Simulation summary

formula, symmetry, case, functional, remark, result
Cd3Te2Se, #9, p-type conduction, r2SCAN + SOC, "The undoped crystal's own electrons and holes change the coefficient by 10 μV/K or more up to 10¹⁸ per cm³ at 900 K, and the second set's often at heavier doping and lower temperature too. Those values hang on the gap, and on giving electrons and holes the same relaxation time. r2SCAN usually makes a gap too narrow. HSE06 gives these bands a gap of 1.23 eV", S at carrier concentration 1e+18 cm⁻³ and T = 300 K 474 μV/K; S at carrier concentration 1e+19 cm⁻³ and T = 300 K 283 μV/K; S at carrier concentration 1e+20 cm⁻³ and T = 300 K 122 μV/K; S at carrier concentration 1e+21 cm⁻³ and T = 300 K 37 μV/K
Bi6MoO12 (bismuth molybdenum oxide), #148, p-type conduction, HSE06 + SOC, -, S at carrier concentration 1e+18 cm⁻³ and T = 300 K 542 μV/K; S at carrier concentration 1e+19 cm⁻³ and T = 300 K 346 μV/K; S at carrier concentration 1e+20 cm⁻³ and T = 300 K 174 μV/K; S at carrier concentration 1e+21 cm⁻³ and T = 300 K 65 μV/K
IrAsSe, #29, n-type conduction, r2SCAN + SOC, -, S at carrier concentration 1e+18 cm⁻³ and T = 300 K -447 μV/K; S at carrier concentration 1e+19 cm⁻³ and T = 300 K -253 μV/K; S at carrier concentration 1e+20 cm⁻³ and T = 300 K -93 μV/K; S at carrier concentration 1e+21 cm⁻³ and T = 300 K -53 μV/K
Y3NbO7 (yttrium niobium oxide), #20, p-type conduction, r2SCAN + SOC, -, S at carrier concentration 1e+18 cm⁻³ and T = 300 K 592 μV/K; S at carrier concentration 1e+19 cm⁻³ and T = 300 K 395 μV/K; S at carrier concentration 1e+20 cm⁻³ and T = 300 K 206 μV/K; S at carrier concentration 1e+21 cm⁻³ and T = 300 K 79 μV/K
DyTiO3Cl, #12, n-type conduction, r2SCAN + SOC, "The electrons are so heavy that they may hop rather than move in bands, which the calculation assumes", S at carrier concentration 1e+18 cm⁻³ and T = 300 K -731 μV/K; S at carrier concentration 1e+19 cm⁻³ and T = 300 K -532 μV/K; S at carrier concentration 1e+20 cm⁻³ and T = 300 K -334 μV/K; S at carrier concentration 1e+21 cm⁻³ and T = 300 K -136 μV/K
Bi6TeO12, R-3, electrons, HSE06 + SOC, -, S at carrier concentration 1e+18 cm⁻³ and T = 300 K -629 μV/K; S at carrier concentration 1e+19 cm⁻³ and T = 300 K -431 μV/K; S at carrier concentration 1e+20 cm⁻³ and T = 300 K -233 μV/K; S at carrier concentration 1e+21 cm⁻³ and T = 300 K -55 μV/K
Sr3YRhO6 (strontium yttrium rhodium oxide), #167, p-type conduction, HSE06 + SOC, "The holes are so heavy that they may hop rather than move in bands, which the calculation assumes", S at carrier concentration 1e+18 cm⁻³ and T = 300 K 740 μV/K; S at carrier concentration 1e+19 cm⁻³ and T = 300 K 542 μV/K; S at carrier concentration 1e+20 cm⁻³ and T = 300 K 345 μV/K; S at carrier concentration 1e+21 cm⁻³ and T = 300 K 155 μV/K
Zn4V2O9, P21, holes, r2SCAN + SOC, -, S at carrier concentration 1e+18 cm⁻³ and T = 300 K 684 μV/K; S at carrier concentration 1e+19 cm⁻³ and T = 300 K 486 μV/K; S at carrier concentration 1e+20 cm⁻³ and T = 300 K 288 μV/K; S at carrier concentration 1e+21 cm⁻³ and T = 300 K 101 μV/K
Ba6TeSe3S2, #12, p-type conduction, r2SCAN + SOC, -, S at carrier concentration 1e+18 cm⁻³ and T = 300 K 472 μV/K; S at carrier concentration 1e+19 cm⁻³ and T = 300 K 277 μV/K; S at carrier concentration 1e+20 cm⁻³ and T = 300 K 104 μV/K; S at carrier concentration 1e+21 cm⁻³ and T = 300 K 36 μV/K
SrSnSeS, #25, p-type conduction, HSE06 + SOC, -, S at carrier concentration 1e+18 cm⁻³ and T = 300 K 312 μV/K; S at carrier concentration 1e+19 cm⁻³ and T = 300 K 140 μV/K; S at carrier concentration 1e+20 cm⁻³ and T = 300 K 52 μV/K
FePS, #14, p-type conduction, r2SCAN + SOC, "The undoped crystal's own electrons and holes change the coefficient by 10 μV/K or more up to 10¹⁹ per cm³ at 600 K and up to 10²⁰ at 900 K, and the second set's often at heavier doping and lower temperature too. Those values, of which some even have their sign reversed, hang on the gap, and on giving electrons and holes the same relaxation time. r2SCAN usually makes a gap too narrow", S at carrier concentration 1e+18 cm⁻³ and T = 300 K 719 μV/K; S at carrier concentration 1e+19 cm⁻³ and T = 300 K 522 μV/K; S at carrier concentration 1e+20 cm⁻³ and T = 300 K 328 μV/K; S at carrier concentration 1e+21 cm⁻³ and T = 300 K 157 μV/K
BiB2O4F, #145, p-type conduction, r2SCAN + SOC, "The holes are so heavy that they may hop rather than move in bands, which the calculation assumes", S at carrier concentration 1e+18 cm⁻³ and T = 300 K 775 μV/K; S at carrier concentration 1e+19 cm⁻³ and T = 300 K 577 μV/K; S at carrier concentration 1e+20 cm⁻³ and T = 300 K 380 μV/K; S at carrier concentration 1e+21 cm⁻³ and T = 300 K 186 μV/K
Sn2P2S6, #148, p-type conduction, r2SCAN + SOC, -, S at carrier concentration 1e+18 cm⁻³ and T = 300 K 624 μV/K; S at carrier concentration 1e+19 cm⁻³ and T = 300 K 427 μV/K; S at carrier concentration 1e+20 cm⁻³ and T = 300 K 233 μV/K; S at carrier concentration 1e+21 cm⁻³ and T = 300 K 72 μV/K
Mg-Hf-Pd-Bi compound MgHfPd2Bi2, #122, n-type conduction, HSE06 + SOC, -, S at carrier concentration 1e+18 cm⁻³ and T = 300 K 30 μV/K; S at carrier concentration 1e+19 cm⁻³ and T = 300 K -28 μV/K; S at carrier concentration 1e+20 cm⁻³ and T = 300 K -77 μV/K; S at carrier concentration 1e+21 cm⁻³ and T = 300 K -53 μV/K
Sb4Te3, R-3m, holes, HSE06 + SOC, -, S at carrier concentration 1e+18 cm⁻³ and T = 300 K 214 μV/K; S at carrier concentration 1e+19 cm⁻³ and T = 300 K 169 μV/K; S at carrier concentration 1e+20 cm⁻³ and T = 300 K 61 μV/K; S at carrier concentration 1e+21 cm⁻³ and T = 300 K 6 μV/K
InSe3, P1, holes, r2SCAN + SOC, "The undoped crystal's own electrons and holes change the coefficient by 10 μV/K or more up to 10¹⁹ per cm³ at 900 K, and the second set's often at heavier doping and lower temperature too. Those values, of which some even have their sign reversed, hang on the gap, and on giving electrons and holes the same relaxation time. r2SCAN usually makes a gap too narrow. HSE06 gives these bands a gap of 1.37 eV", S at carrier concentration 1e+18 cm⁻³ and T = 300 K 623 μV/K; S at carrier concentration 1e+19 cm⁻³ and T = 300 K 426 μV/K; S at carrier concentration 1e+20 cm⁻³ and T = 300 K 237 μV/K; S at carrier concentration 1e+21 cm⁻³ and T = 300 K 62 μV/K
Ag2Mo3Te3O16, #5, p-type conduction, r2SCAN + SOC, "The holes are so heavy that they may hop rather than move in bands, which the calculation assumes", S at carrier concentration 1e+18 cm⁻³ and T = 300 K 686 μV/K; S at carrier concentration 1e+19 cm⁻³ and T = 300 K 487 μV/K; S at carrier concentration 1e+20 cm⁻³ and T = 300 K 290 μV/K; S at carrier concentration 1e+21 cm⁻³ and T = 300 K 102 μV/K
CuInZrS3 (copper indium zirconium sulfide), #63, p-type conduction, r2SCAN + SOC, "The undoped crystal's own electrons and holes change the coefficient by 10 μV/K or more up to 10¹⁸ per cm³ at 600 K and up to 10¹⁹ at 900 K, and the second set's often at heavier doping and lower temperature too. Those values hang on the gap, and on giving electrons and holes the same relaxation time. r2SCAN usually makes a gap too narrow. HSE06 gives these bands a gap of 1.14 eV", S at carrier concentration 1e+18 cm⁻³ and T = 300 K 486 μV/K; S at carrier concentration 1e+19 cm⁻³ and T = 300 K 294 μV/K; S at carrier concentration 1e+20 cm⁻³ and T = 300 K 125 μV/K; S at carrier concentration 1e+21 cm⁻³ and T = 300 K 39 μV/K
Sb2S3, #12, p-type conduction, HSE06 + SOC, -, S at carrier concentration 1e+18 cm⁻³ and T = 300 K 528 μV/K; S at carrier concentration 1e+19 cm⁻³ and T = 300 K 331 μV/K; S at carrier concentration 1e+20 cm⁻³ and T = 300 K 149 μV/K; S at carrier concentration 1e+21 cm⁻³ and T = 300 K 53 μV/K
TlAlF4 (thallium aluminum fluoride), #15, n-type conduction, HSE06 + SOC, -, S at carrier concentration 1e+18 cm⁻³ and T = 300 K -605 μV/K; S at carrier concentration 1e+19 cm⁻³ and T = 300 K -407 μV/K; S at carrier concentration 1e+20 cm⁻³ and T = 300 K -211 μV/K; S at carrier concentration 1e+21 cm⁻³ and T = 300 K -59 μV/K
Y4N2Te2S, #12, p-type conduction, r2SCAN + SOC, "The undoped crystal's own electrons and holes change the coefficient by 10 μV/K or more up to 10¹⁸ per cm³ at 900 K, and the second set's often at heavier doping and lower temperature too. Those values hang on the gap, and on giving electrons and holes the same relaxation time. r2SCAN usually makes a gap too narrow. HSE06 gives these bands a gap of 1.51 eV", S at carrier concentration 1e+18 cm⁻³ and T = 300 K 478 μV/K; S at carrier concentration 1e+19 cm⁻³ and T = 300 K 285 μV/K; S at carrier concentration 1e+20 cm⁻³ and T = 300 K 116 μV/K; S at carrier concentration 1e+21 cm⁻³ and T = 300 K 40 μV/K
SnTaF7 (tin tantalum fluoride), #11, p-type conduction, r2SCAN + SOC, -, S at carrier concentration 1e+18 cm⁻³ and T = 300 K 760 μV/K; S at carrier concentration 1e+19 cm⁻³ and T = 300 K 562 μV/K; S at carrier concentration 1e+20 cm⁻³ and T = 300 K 363 μV/K; S at carrier concentration 1e+21 cm⁻³ and T = 300 K 164 μV/K
Ca2MgO3 (calcium magnesium oxide), #71, n-type conduction, r2SCAN + SOC, -, S at carrier concentration 1e+18 cm⁻³ and T = 300 K -462 μV/K; S at carrier concentration 1e+19 cm⁻³ and T = 300 K -269 μV/K; S at carrier concentration 1e+20 cm⁻³ and T = 300 K -121 μV/K; S at carrier concentration 1e+21 cm⁻³ and T = 300 K -48 μV/K
Y2Ti2O5Se2, #139, p-type conduction, HSE06 + SOC, -, S at carrier concentration 1e+18 cm⁻³ and T = 300 K 471 μV/K; S at carrier concentration 1e+19 cm⁻³ and T = 300 K 273 μV/K; S at carrier concentration 1e+20 cm⁻³ and T = 300 K 85 μV/K; S at carrier concentration 1e+21 cm⁻³ and T = 300 K 56 μV/K
SrCaZnSbAs, #36, n-type conduction, r2SCAN + SOC, "The undoped crystal's own electrons and holes change the coefficient by 10 μV/K or more up to 10¹⁸ per cm³ at 900 K, and the second set's often at heavier doping and lower temperature too. Those values hang on the gap, and on giving electrons and holes the same relaxation time. r2SCAN usually makes a gap too narrow. HSE06 gives these bands a gap of 0.83 eV", S at carrier concentration 1e+18 cm⁻³ and T = 300 K -399 μV/K; S at carrier concentration 1e+19 cm⁻³ and T = 300 K -208 μV/K; S at carrier concentration 1e+20 cm⁻³ and T = 300 K -66 μV/K
Ag2HgSiTeS3, #8, n-type conduction, r2SCAN + SOC, "The undoped crystal's own electrons and holes change the coefficient by 10 μV/K or more up to 10¹⁸ per cm³ at 600 K and up to 10¹⁹ at 900 K, and the second set's often at heavier doping and lower temperature too. Those values hang on the gap, and on giving electrons and holes the same relaxation time. r2SCAN usually makes a gap too narrow. HSE06 gives these bands a gap of 1.09 eV", S at carrier concentration 1e+18 cm⁻³ and T = 300 K -292 μV/K; S at carrier concentration 1e+19 cm⁻³ and T = 300 K -120 μV/K; S at carrier concentration 1e+20 cm⁻³ and T = 300 K -44 μV/K
CsNbF6, R-3, holes, r2SCAN + SOC, "The holes are so heavy that they may hop rather than move in bands, which the calculation assumes", S at carrier concentration 1e+18 cm⁻³ and T = 300 K 881 μV/K; S at carrier concentration 1e+19 cm⁻³ and T = 300 K 682 μV/K; S at carrier concentration 1e+20 cm⁻³ and T = 300 K 484 μV/K; S at carrier concentration 1e+21 cm⁻³ and T = 300 K 285 μV/K
Ca4BiAsO, #107, n-type conduction, r2SCAN + SOC, -, S at carrier concentration 1e+18 cm⁻³ and T = 300 K -361 μV/K; S at carrier concentration 1e+19 cm⁻³ and T = 300 K -176 μV/K; S at carrier concentration 1e+20 cm⁻³ and T = 300 K -58 μV/K
BiScO4 (bismuth scandium oxide), #65, n-type conduction, HSE06 + SOC, -, S at carrier concentration 1e+18 cm⁻³ and T = 300 K -334 μV/K; S at carrier concentration 1e+19 cm⁻³ and T = 300 K -153 μV/K; S at carrier concentration 1e+20 cm⁻³ and T = 300 K -43 μV/K
Y-Mg-Ga compound YMgGa, #189, n-type conduction, HSE06 + SOC, -, S at carrier concentration 1e+18 cm⁻³ and T = 300 K -11 μV/K; S at carrier concentration 1e+19 cm⁻³ and T = 300 K -11 μV/K; S at carrier concentration 1e+20 cm⁻³ and T = 300 K -12 μV/K; S at carrier concentration 1e+21 cm⁻³ and T = 300 K -21 μV/K
Cu2InBS4, #82, p-type conduction, r2SCAN + SOC, -, S at carrier concentration 1e+18 cm⁻³ and T = 300 K 728 μV/K; S at carrier concentration 1e+19 cm⁻³ and T = 300 K 530 μV/K; S at carrier concentration 1e+20 cm⁻³ and T = 300 K 333 μV/K; S at carrier concentration 1e+21 cm⁻³ and T = 300 K 149 μV/K
ordered Ba0.8Sr0.2F2, #87, p-type conduction, HSE06 + SOC, "The holes are so heavy that they may hop rather than move in bands, which the calculation assumes", S at carrier concentration 1e+18 cm⁻³ and T = 300 K 837 μV/K; S at carrier concentration 1e+19 cm⁻³ and T = 300 K 638 μV/K; S at carrier concentration 1e+20 cm⁻³ and T = 300 K 440 μV/K; S at carrier concentration 1e+21 cm⁻³ and T = 300 K 241 μV/K